Simulation summary

## h-BN (space group P63/mmc), O on N's site next to a vacancy of B, at the measured lattice, charge -1, spin 1/2, about C2v symmetry, nucleus: B with 3 N at 1.43 to 1.45 Å, 3.77 Å from the atom with the most spin, mean of 2 alike
DFT-HSE06 results
remark: in a test radical the isotropic part was over 25% off the all-electron value
A(¹¹B) principal value (smallest in magnitude): 1.17 MHz
middle ¹¹B hyperfine tensor eigenvalue (ordered by magnitude): 1.49 MHz
largest-magnitude principal value of the ¹¹B hyperfine tensor: 2.93 MHz
core-polarization contribution to the ¹¹B isotropic hyperfine coupling constant: -0.13 MHz

## initially bare monoclinic WO3(001), after replacing 5.5 O per nm² by 2 F each, reaction O(surface) + 2 HF(g) → 2 F(surface) + H2O(g), 1.08 nm² cell
RPBE//r²SCAN+rVV10 results
remark: not checked against measurements; a rebuilt layer, which a real surface needn't reach
average ΔE of reaction over the coverage range from zero to the present coverage: -0.18 eV
incremental reaction energy, averaged from 3.7 per nm² up to this coverage: -0.21 eV

## clean anatase TiO2(101), reacted ClF3 (split into ClF2 (on O) and F (on Ti)), 0.86 nm⁻² coverage
r²SCAN on r²SCAN+rVV10 geometries results
remark: other products may be lower
vacuum level with the adsorbate relative to that of the adsorbate-free surface: 0.49 eV

## zircon-type HfSiO4, La_Hf-P_Si associate, charge -1, spin 1/2, about C1 symmetry, nucleus: La with 8 O at 2.31 to 2.49 Å, part of the defect, 3.84 Å from the atom with the most spin
PBEsol on HSE06 geometries results
remark: this charge is never the stable one; the isotropic part lacks core polarization
¹³⁹La Fermi contact hyperfine coupling: 4.81 MHz
axial component T of the ¹³⁹La A-tensor (A∥ = a_iso + 2T): 0.57 MHz